{"compound": "isolated neutral Li–Bi atom pair", "system": "lowest-energy electronic solution found, head-on encounter, energy as ECM", "method": "scalar-relativistic MP2", "remark": "not checked against measurements; lacks spin-orbit coupling, which matters here", "classical turning point at 1 eV [Å]": 1.915, "classical turning point at 3 eV [Å]": 1.721, "classical turning point at 10 eV [Å]": 1.389, "classical turning point at 30 eV [Å]": 1.090, "classical turning point at 100 eV [Å]": 0.807}
{"compound": "isolated neutral Si–Hg atom pair", "system": "lowest-energy electronic solution found, head-on encounter, energy as ECM", "method": "scalar-relativistic r2SCAN", "remark": "not checked against measurements", "classical turning point at 1 eV [Å]": 1.948, "classical turning point at 3 eV [Å]": 1.808, "classical turning point at 10 eV [Å]": 1.583, "classical turning point at 30 eV [Å]": 1.337, "classical turning point at 100 eV [Å]": 1.063, "classical turning point at 300 eV [Å]": 0.827}
{"compound": "isolated neutral Ga–Rb atom pair", "system": "lowest-energy electronic solution found, head-on encounter, energy as ECM", "method": "scalar-relativistic PBE0", "remark": "not checked against measurements", "classical turning point at 1000 eV [Å]": 0.607, "classical turning point at 3000 eV [Å]": 0.4223}
{"compound": "isolated neutral Na–S atom pair", "system": "lowest-energy electronic solution found, head-on encounter, energy as ECM", "method": "scalar-relativistic ωB97M-V", "remark": "not checked against measurements", "classical turning point at 1000 eV [Å]": 0.3728, "classical turning point at 3000 eV [Å]": 0.2286}
{"compound": "an isolated pair of neutral B and Ag atoms", "system": "lowest electronic state found, head-on collision, by centre-of-mass energy", "method": "scalar-relativistic PBE0", "remark": "not checked against measurements", "classical turning point at 1000 eV [Å]": 0.388, "classical turning point at 3000 eV [Å]": 0.247}
{"compound": "isolated neutral Al–I atom pair", "system": "lowest-energy electronic solution found, head-on encounter, energy as ECM", "method": "scalar-relativistic Hartree-Fock", "remark": "not checked against measurements", "classical turning point at 1000 eV [Å]": 0.551, "classical turning point at 3000 eV [Å]": 0.3689}
{"compound": "isolated neutral B–Ni atom pair", "system": "lowest-energy electronic solution found, head-on encounter, energy as ECM", "method": "scalar-relativistic LDA", "remark": "not checked against measurements", "classical turning point at 1000 eV [Å]": 0.3173, "classical turning point at 3000 eV [Å]": 0.1958}
{"compound": "isolated neutral K–Ti atom pair", "system": "lowest-energy electronic solution found, head-on encounter, energy as ECM", "method": "scalar-relativistic PBE0", "remark": "not checked against measurements", "classical turning point at 1 eV [Å]": 2.166, "classical turning point at 3 eV [Å]": 1.871, "classical turning point at 10 eV [Å]": 1.557, "classical turning point at 30 eV [Å]": 1.269, "classical turning point at 100 eV [Å]": 0.952, "classical turning point at 300 eV [Å]": 0.715}
{"compound": "isolated neutral Se–Nb atom pair", "system": "lowest-energy electronic solution found, head-on encounter, energy as ECM", "method": "scalar-relativistic r2SCAN", "remark": "not checked against measurements", "classical turning point at 1000 eV [Å]": 0.624, "classical turning point at 3000 eV [Å]": 0.448}
{"compound": "isolated neutral Cl–Sb atom pair", "system": "lowest-energy electronic solution found, head-on encounter, energy as ECM", "method": "scalar-relativistic r2SCAN", "remark": "not checked against measurements", "classical turning point at 1 eV [Å]": 1.824, "classical turning point at 3 eV [Å]": 1.751, "classical turning point at 10 eV [Å]": 1.599, "classical turning point at 30 eV [Å]": 1.388, "classical turning point at 100 eV [Å]": 1.096, "classical turning point at 300 eV [Å]": 0.828}
{"compound": "isolated neutral I–Hg atom pair", "system": "lowest-energy electronic solution found, head-on encounter, energy as ECM", "method": "scalar-relativistic PBE0", "remark": "not checked against measurements", "classical turning point at 1000 eV [Å]": 0.780, "classical turning point at 3000 eV [Å]": 0.573}
{"compound": "isolated neutral F–Au atom pair", "system": "lowest-energy electronic solution found, head-on encounter, energy as ECM", "method": "scalar-relativistic MP2", "remark": "not checked against measurements", "classical turning point at 1 eV [Å]": 1.506, "classical turning point at 3 eV [Å]": 1.448, "classical turning point at 10 eV [Å]": 1.326, "classical turning point at 30 eV [Å]": 1.160, "classical turning point at 100 eV [Å]": 0.936, "classical turning point at 300 eV [Å]": 0.720}